Calculated properties

Q: What does HSE06-D3(BJ)//r2SCAN+rVV10 give for the reaction C2H5* + H* → C2H6(g) (recombinative desorption) at two bonded surface atoms (Ga-C2H5 and As-H) on otherwise clean GaAs(111)A-2×2 (1.66 nm² cell) (remark: r2SCAN+rVV10 missed its lab check on barriers; a higher saddle may lie on the way)?
A: The forward reaction barrier, E$_{a}$,fwd is 1.48 eV and the reverse barrier from the adsorbed products is 2.13 eV.

Q: What does r2SCAN+rVV10 give for the ligand transfer F* + AlCl(CH3)2 → Cl* + AlF(CH3)2, which hands Cl to a top Sc atom (originally bonded to 5 F; already with 1 Cl in place of as many F) on ScF$_{3}$(100) at its fivefold site (1.62 nm² cell) (remark: this method missed its lab check on barriers; a higher saddle may lie on the way; a lower path may exist; other bonds change too; the saddle covers only part of the step; the saddle may be that of another motion)?
A: The intrinsic barrier from the adsorbed state is 0.98 eV, the transition-state energy relative to the separated reactants is -1.26 eV and the reverse barrier from the adsorbed products is 0.49 eV.

Q: What does HSE06-D3(BJ)//r2SCAN+rVV10 give for the reaction O-H* + Ti(C5Me5)(OMe)3 → O-Ti(C5Me5)(OMe)2* + MeOH (first ligand exchange) on hydroxylated α-Al2O3(0001), with 15.3 bridging OH per nm² (1.37 nm² cell) (remark: r2SCAN+rVV10 missed its lab check on barriers)?
A: The barrier height ΔE‡ referenced to the adsorbed reactant state is 1.30 eV, the transition-state energy relative to the separated reactants is 0.10 eV and the overall barrier E$_{b}$ (biggest climb from any state to a downstream state, up to and including desorption) is 1.30 eV.

Task: estimate the rev-vdW-DF2//r2SCAN+rVV10 result for the reaction SnH3* + H* → SnH2* + H2(g) (elimination from an adsorbed fragment; the group's H leaves with the other site's H) at two bonded surface atoms (Ge-SnH3 and Ge-H) on (110)-oriented Si with an otherwise H-saturated surface (1.25 nm² cell) (remark: not checked against measurements).
Answer: barrier height ΔE‡ 1.27 eV

Q: What does r2SCAN+rVV10 give for the etch step (*Ge)GeH2Cl + HCl(g) → *GeH + GeH2Cl2(g) (HCl breaking the last Ge-Ge back bond) on Ge(111):H (1 H per top Ge) (1.25 nm² cell) (remark: this method missed its lab check on barriers)?
A: The ΔE‡ relative to the adsorbed reactants is 1.71 eV, the transition-state energy relative to the separated reactants is 1.46 eV and the reverse barrier from the adsorbed products is 1.72 eV.

Q: What does rev-vdW-DF2 on r2SCAN+rVV10 geometries give for the reaction Ge-Ge + H2S → Ge-SH + H-Ge of one molecule with one Ge-Ge bond in vitreous GeSe (at one 2.6 Å bond picked for a low transition state, with the attacked Ge bonded to 2 Se and 1 Ge, and the leaving Ge to 2 Se and 2 Ge at angles of 103°, 110° and 127° to the bond) (remark: barely checked against measurements; a learned potential made the glass; other bonds change too; probably about 0.2 eV too low, to judge by coupled cluster on molecules)?
A: The activation barrier ΔE‡ referenced to the molecule's most stable precursor state at the bond is 0.52 eV.

Task: estimate the RPBE//r2SCAN+rVV10 result for the reaction AlMe2Cl → AlMeCl* + Me* (dissociative adsorption) on bare HfO$_{2}$($\bar{1}$11) in the monoclinic phase (1.31 nm² cell) (remark: r2SCAN+rVV10 missed its lab check on barriers; a higher saddle may lie on the way; other bonds change too).
Answer: barrier height ΔE‡ referenced to the adsorbed reactant state 0.87 eV, transition-state energy relative to the separated reactants -0.46 eV and E$_{a}$,rev 0.19 eV

Q: What does rev-vdW-DF2//r2SCAN+rVV10 give for the reaction CBr4(g) → CBr3* + Br* (dissociative adsorption; CBr3 goes to the In atom and Br to the As atom) at two bonded surface atoms (bare In and bare As) on clean (110) surface of InAs (1.57 nm² cell) (remark: r2SCAN+rVV10 missed its lab check on barriers; other bonds change too; the saddle may be that of another motion)?
A: The activation barrier relative to an intermediate is 0.63 eV, the transition-state energy relative to the separated reactants is -0.22 eV and the activation energy of the reverse reaction starting from an intermediate is 0.85 eV.

Task: estimate the HSE06-D3(BJ)//r2SCAN+rVV10 result for the reaction SiH2Cl* → SiH2* + Cl* (decomposition of an adsorbed fragment; the group's Cl moves to a surface Si atom that is three or more bonds from its site, and its Si atom bonds to a surface Si atom that is two bonds from its site) at the two atoms of one dimer (Si-SiH2Cl and Si-Cl) on otherwise clean Si(001)-2×1 with in-plane strain ε∥ = +3.0% (2.51 nm² cell) (remark: r2SCAN+rVV10 missed its lab check on barriers; a bare dimer is flat rather than buckled in some state; on this stretched face a flat dimer may be lower; the path was followed in a higher electronic state; the reference surface relaxed to a lower form).
Answer: forward reaction barrier, E$_{a}$,fwd 0.83 eV

Task: estimate the rev-vdW-DF2//r2SCAN+rVV10 result for the reaction O-H* + SiMe(NMe2)3 → O-SiMe(NMe2)2* + HNMe2 (first ligand exchange) on α-cristobalite SiO$_{2}$(101) at a hydroxyl coverage of 4.9 nm⁻² (one OH per silanol Si) (1.63 nm² cell) (remark: r2SCAN+rVV10 missed its lab check on barriers).
Answer: ΔE‡, largest minimum-to-saddle rise 0.62 eV, transition-state energy relative to the separated reactants -0.37 eV, E$_{b}$,rev (largest rise from a minimum to a transition state) 0.94 eV and overall barrier E$_{b}$ (biggest climb from any state to a downstream state, up to and including desorption) 0.62 eV

Task: estimate the rev-vdW-DF2//r2SCAN+rVV10 result for the reaction Ta-N-H* + AlCl3 → Ta-N-AlCl2* + HCl (next cycle's ligand exchange; following N-H* + TaCl5 → N-TaCl4* + HCl and then N-TaCl4* + NH3 → N-TaCl3(NH2)* + HCl and then N-TaCl3(NH2)* + NH3 → N-TaCl2(NH2)2* + HCl and then N-TaCl2(NH2)2* + NH3 → N-TaCl(NH2)3* + HCl and then N-TaCl(NH2)3* + NH3 → N-Ta(NH2)4* + HCl; the grafted Ta is bonded to one NH of the surface) on β-Si$_{3}$N$_{4}$(0001) functionalized with 6.0 NH$_{2}$ and 6.0 NH per square nanometer (1.50 nm² cell) (remark: r2SCAN+rVV10 missed its lab check on barriers; a higher saddle may lie on the way; a lower path may exist).
Answer: activation energy from an intermediate 1.28 eV, transition-state energy relative to the separated reactants -1.40 eV and reverse barrier from the adsorbed products 0.98 eV

Q: What does rev-vdW-DF2//r2SCAN+rVV10 give for the reaction Sn (second layer) + Ge (top layer) → Sn (top layer) + Ge (second layer) (direct exchange between the top two layers; the two bonded atoms swap places directly, with no adatom or vacancy to help) on clean Si(001)-2×1, with its top layer of Ge (2.36 nm² cell) (remark: not checked against measurements; a bare dimer is flat rather than buckled in some state; its electronic state is in doubt; may be too high, as neighbouring dimers tilt alike at a saddle)?
A: The energy barrier from a local minimum to a saddle point, largest along the path is 0.99 eV and the ΔE‡_rev, largest rise from a minimum to a saddle is 1.23 eV.

Task: estimate the r2SCAN+rVV10 result for the etch step *Ru + *I → RuI(g) (the Ru is an adatom, and takes I from the terrace) on Ru(0001) with 1.0 I/nm² on the terrace (1.01 nm² cell) (remark: not checked against measurements; the products lie above the transition state; the saddle covers only part of the step).
Answer: ΔE‡ 0.18 eV

Task: estimate the r2SCAN+rVV10 result for the reaction AlMe2(OiPr) → AlMe(OiPr)* + Me* (dissociative adsorption) on clean cobalt (0001) surface (0.84 nm² cell) (remark: this method missed its lab check on barriers; a higher saddle may lie on the way; the saddle covers only a later part of the step).
Answer: activation energy relative to the initial point of the path 0.00 eV and transition-state energy relative to the separated reactants -2.01 eV

Task: estimate the rev-vdW-DF2//r2SCAN+rVV10 result for the reaction WF5* → WF4* + F* (further dissociation; following WF6 → WF5* + F*; the grafted W is bonded to four Al of the surface) on clean aluminum (111) surface (1.10 nm² cell) (remark: not checked against measurements; the starting surface has a lower form).
Answer: activation energy relative to the initial point of the path 0.08 eV and E$_{a}$,rev 0.15 eV

Task: estimate the HSE06-D3(BJ)//r2SCAN+rVV10 result for the reaction O-H* + O-Ti(NEt2)3* → (O)2Ti(NEt2)2* + HNEt2 (later ligand exchange; following O-H* + Ti(NEt2)4 → O-Ti(NEt2)3* + HNEt2; the grafted Ti is bonded to one O of the surface) on anatase TiO$_{2}$(001) with a terminal hydroxyl coverage of 4.7 OH/nm² (1.28 nm² cell) (remark: r2SCAN+rVV10 missed its lab check on barriers; may be largely strain; the forward barrier counts from a state in which a bond has already changed).
Answer: activation barrier relative to an intermediate 0.27 eV, activation energy of the reverse reaction starting from an intermediate 0.40 eV and max(E$_{j}$ − E$_{i}$) over all states i and later states j of the reaction path, including the desorbed state 0.40 eV